Simulation summary

r²SCAN+rVV10 predicts that Sc-substituted polar orthorhombic Hf0.5Zr0.5O2 with Sc on 6.25% of cation sites and 1.56% of the O sites vacant to compensate it (zero stress, one Hf15Zr15Sc2O63 SQS supercell, coherent switching path through the t-phase) has a transition-state cell volume normalized per cation site of 33.44 Å^3 and a calculated band-gap energy (at the transition state) of 4.33 eV. r²SCAN+rVV10 gives polar orthorhombic (Pca21) Hf0.5Zr0.5O2 with B on 12.5% of the cation sites and compensating vacancies on 3.12% of the O sites (stress-free, one quasi-random Hf14Zr14B4O62 cell) a V/N_cation of 33.39 Å^3 and a mean anion polar displacement (fluorite reference) of 0.212 angstrom. r²SCAN+rVV10 predicts that calcium and titanium co-doped GaN, hexagonal BN-like polymorph with planarity enforced, 12.5% and 12.5% of cation sites respectively (σ = 0, single SQS configuration, Ga36Ca6Ti6N48) has a V/N_cation of 23.33 Å^3 and a c/a of 1.354. r²SCAN+rVV10 gives orthorhombic HfO2 (space group Pbca, antipolar) (coherent with the (011) plane of the polar phase at -2% biaxial strain, in its own most stable orientation) a V/N_cation of 32.23 Å^3 and a mean biaxial stress (tension positive) of -8.3 GPa. r²SCAN+rVV10 gives w-GaN:Lu with Lu at 33.3% of cation sites ((0001)-oriented film at +3% biaxial strain, single Ga32Lu16N48 special quasirandom structure) a V/N_cation of 26.36 Å^3, a c/a of 1.472, an average internal parameter u of 0.4030 and a mean biaxial stress (tension positive) of 7.3 GPa. r²SCAN+rVV10 gives polar o-HfO2 co-doped on the cation sublattice with Sc (6.25%) and W (3.12%) (σ = 0, single SQS configuration, Hf29Sc2WO64) a V/N_cation of 32.98 Å^3 and a mean anion polar displacement (fluorite reference) of 0.283 angstrom. r²SCAN+rVV10 gives polar orthorhombic (Pca21) ZrO2 with Nd on 6.25% of the cation sites and compensating vacancies on 1.56% of the O sites (stress-free, one quasi-random Zr30Nd2O63 cell, uniform polarization reversal through the tetragonal structure) (remark: 4f levels left out) a transition-state cell volume normalized per cation site of 34.50 Å^3 and a calculated band-gap energy (at the transition state) of 3.88 eV. r²SCAN+rVV10 predicts that w-AlN:Dy with Dy at 4.17% of cation sites (stress-free, one Al46Dy2N48 SQS, homogeneous ferroelectric reversal along the path through the layered-hexagonal nonpolar reference) (remark: 4f levels left out) has a transition-state cell volume normalized per cation site of 20.13 Å^3, a saddle-point c/a ratio of 1.291 and a calculated band-gap energy (at the transition state) of 3.65 eV. r²SCAN+rVV10 gives polar orthorhombic (Pca21) ZrO2 with Ce on 6.25% of the cation sites (stress-free, one quasi-random Zr30Ce2O64 cell) a V/N_cation of 34.37 Å^3 and a mean anion polar displacement (fluorite reference) of 0.279 angstrom. r²SCAN+rVV10 gives wurtzite AlN with Hf on 6.25% of the cation sites and compensating vacancies on 2.08% of the cation sites ((0001) film at -3% biaxial strain, one quasi-random Al44Hf3N48 cell) a V/N_cation of 20.42 Å^3, a c/a of 1.671, an average internal parameter u of 0.3768 and a mean biaxial stress (tension positive) of -14.7 GPa. r²SCAN+rVV10 gives ZrO2 (polar orthorhombic, Pca2_1) co-doped with Y on 6.25% and Ti on 3.12% of cation sites, with charge-compensating vacancies on 1.56% of the O sublattice (zero stress, single Zr29Y2TiO63 SQS, lowest-energy unconstrained switching path found, 32 f.u. reversed) a transition-state cell volume normalized per cation site of 34.20 Å^3 and a calculated band-gap energy (at the transition state) of 3.38 eV. r²SCAN+rVV10 predicts that w-AlN:Sc with Sc at 8.33% of cation sites ((0001) epitaxial film, -2% biaxial strain, alloy modeled by one Al44Sc4N48 SQS, polarization reversal of 48 formula units along the lowest path found without constraints) has a transition-state cell volume normalized per cation site of 21.23 Å^3, a saddle-point c/a ratio of 1.680 and a calculated band-gap energy (at the transition state) of 4.33 eV. r²SCAN+rVV10 gives wurtzite Al0.75Sc0.25N with La on 16.7% of the cation sites ((0001) film at -3% biaxial strain, one quasi-random Al28Sc12La8N48 cell) a V/N_cation of 24.72 Å^3, a c/a of 1.644, an average internal parameter u of 0.3798 and a mean biaxial stress (tension positive) of -7.4 GPa. r²SCAN+rVV10 predicts that w-Al0.67Sc0.33N:In with In at 4.17% of cation sites (σ = 0, single SQS configuration, Al30Sc16In2N48) has a V/N_cation of 23.40 Å^3, a c/a of 1.534 and an average internal parameter u of 0.3944. r²SCAN+rVV10 gives wurtzite AlN with 8.33% Mg and 8.33% Ti on the cation sublattice ((0001) epitaxial film, 0% biaxial strain, alloy modeled by one Al40Mg4Ti4N48 SQS, polarization reversal of 48 formula units along the lowest path found without constraints) a transition-state cell volume normalized per cation site of 21.67 Å^3, a saddle-point c/a ratio of 1.606 and a calculated band-gap energy (at the transition state) of 2.28 eV. r²SCAN+rVV10 predicts that wurtzite GaN with 4.17% Mg and 4.17% Hf on the cation sublattice (stress-free, one Ga44Mg2Hf2N48 SQS, homogeneous ferroelectric reversal along the path through the layered-hexagonal nonpolar reference) has a transition-state cell volume normalized per cation site of 22.46 Å^3, a saddle-point c/a ratio of 1.405 and a calculated band-gap energy (at the transition state) of 1.86 eV. r²SCAN+rVV10 predicts that w-Al0.67Sc0.33N:Lu with Lu at 12.5% of cation sites (zero stress, single Al26Sc16Lu6N48 SQS, lowest-energy unconstrained switching path found, 48 f.u. reversed) has a transition-state cell volume normalized per cation site of 24.00 Å^3, a saddle-point c/a ratio of 1.389 and a calculated band-gap energy (at the transition state) of 2.12 eV. r²SCAN+rVV10 predicts that t-HfO2:Zn (P42/nmc) with 9.38% Zn on the cation sublattice and 4.69% charge-compensating V_O on the O sublattice (σ = 0, single SQS configuration, Hf29Zn3O61) (remark: the tetragonal cell is distorted, and is tetragonal only on average) has a V/N_cation of 32.72 Å^3. r²SCAN+rVV10 predicts that t-Hf0.5Zr0.5O2:Zn (P42/nmc) with 3.12% Zn on the cation sublattice and 1.56% charge-compensating V_O on the O sublattice (εxx = εyy = 0% referred to the polar phase's (001) plane, this phase's own lowest-energy orientation, one SQS realization, Zr16Hf15ZnO63) has a V/N_cation of 33.48 Å^3 and a mean biaxial stress (tension positive) of 0.5 GPa. r²SCAN+rVV10 gives Hf0.5Zr0.5O2:Ge (Pca2₁, Ge on 6.25% of cation sites) ((111) epitaxial film, biaxial strain of +2%, alloy modelled by one Hf15Zr15Ge2O64 SQS, spatially uniform switching by oxygen transit through the metal planes, via Pbcm) a transition-state cell volume normalized per cation site of 33.54 Å^3 and a calculated band-gap energy (at the transition state) of 4.05 eV. r²SCAN+rVV10 gives vacancy-compensated layered hexagonal Al0.75Sc0.25N (buckling fixed at zero, 12.5 cation% Be, 4.17% of N sites vacant) (σ = 0, single SQS configuration, Al30Sc12Be6N46) a V/N_cation of 20.75 Å^3 and a c/a of 1.251. r²SCAN+rVV10 gives vacancy-compensated Ca-doped HfO2 (monoclinic, P21/c) with 3.12% Ca on cation sites and 1.56% vacancies on O sites (εxx = εyy = +3% referred to the polar phase's (111) plane, this phase's own lowest-energy orientation, one SQS realization, Hf31CaO63) a V/N_cation of 33.78 Å^3 and a mean biaxial stress (tension positive) of 0.5 GPa. r²SCAN+rVV10 gives w-GaN:Gd with Gd at 16.7% of cation sites (ε = +1% (biaxial), (0001) film, Ga40Gd8N48 SQS supercell, collective wurtzite-to-wurtzite inversion via the layered-hexagonal geometry) (remark: 4f levels left out) a transition-state cell volume normalized per cation site of 24.29 Å^3, a saddle-point c/a ratio of 1.529 and a calculated band-gap energy (at the transition state) of 1.88 eV. r²SCAN+rVV10 predicts that w-AlN:Gd with Gd at 33.3% of cation sites ((0001) epitaxial film, -1% biaxial strain, alloy modeled by one Al32Gd16N48 SQS, polarization reversal of 48 formula units along the lowest path found without constraints) (remark: 4f levels left out) has a transition-state cell volume normalized per cation site of 25.42 Å^3, a saddle-point c/a ratio of 1.610 and a calculated band-gap energy (at the transition state) of 2.93 eV. r²SCAN+rVV10 gives antipolar orthorhombic (Pbca) ZrO2 with Ba on 3.12% of the cation sites and compensating vacancies on 1.56% of the O sites (clamped to the polar phase's (111) plane at +3% biaxial strain, in its own lowest orientation, one quasi-random Zr31BaO63 cell) a V/N_cation of 35.37 Å^3 and a mean biaxial stress (tension positive) of 9.5 GPa. r²SCAN+rVV10 predicts that antipolar orthorhombic (Pbca) HfO2 with Ba on 3.12% of the cation sites and compensating vacancies on 1.56% of the O sites (clamped to the polar phase's (111) plane at 0% biaxial strain, in its own lowest orientation, one quasi-random Hf31BaO63 cell) has a V/N_cation of 33.40 Å^3 and a mean biaxial stress (tension positive) of 1.2 GPa. r²SCAN+rVV10 gives planar-constrained hexagonal h-Al0.75Sc0.25N with 16.7% of the cations replaced by Ga (epitaxially strained to the (0001) plane of the wurtzite phase at -2% biaxial strain, single Al28Sc12Ga8N48 SQS) a V/N_cation of 20.33 Å^3, a c/a of 1.483 and a mean biaxial stress (tension positive) of -40.9 GPa. r²SCAN+rVV10 predicts that polar orthorhombic (Pca21) ZrO2 with Gd on 12.5% of the cation sites and Ta on 12.5% of the cation sites (stress-free, one quasi-random Zr24Gd4Ta4O64 cell) has a V/N_cation of 34.37 Å^3 and a mean anion polar displacement (fluorite reference) of 0.284 angstrom. r²SCAN+rVV10 predicts that wurtzite Ga0.75Sc0.25N with Lu on 2.08% of the cation sites (stress-free, one quasi-random Ga35Sc12LuN48 cell) has a V/N_cation of 24.18 Å^3, a c/a of 1.586 and an average internal parameter u of 0.3841. r²SCAN+rVV10 predicts that wurtzite GaN with Zn on 12.5% of the cation sites and Hf on 12.5% of the cation sites (stress-free, one quasi-random Ga36Zn6Hf6N48 cell, lowest unconstrained path found for polarization reversal in 48 formula units) has a transition-state cell volume normalized per cation site of 24.15 Å^3, a saddle-point c/a ratio of 1.619 and a calculated band-gap energy (at the transition state) of 1.58 eV. r²SCAN+rVV10 gives t-Hf0.5Zr0.5O2:Gd (P42/nmc) with 6.25% Gd on the cation sublattice and 1.56% charge-compensating V_O on the O sublattice (εxx = εyy = -3% referred to the polar phase's (111) plane, this phase's own lowest-energy orientation, one SQS realization, Hf15Zr15Gd2O63) (remark: the tetragonal cell is distorted, and is tetragonal only on average) a V/N_cation of 33.87 Å^3 and a mean biaxial stress (tension positive) of -2.5 GPa. r²SCAN+rVV10 gives orthorhombic antipolar HfO2 (space group No. 61, Pbca) containing barium on 9.38% of its cation sites and charge-balancing oxygen vacancies on 4.69% of its O sites (σ = 0, single SQS configuration, Hf29Ba3O61) a V/N_cation of 34.14 Å^3.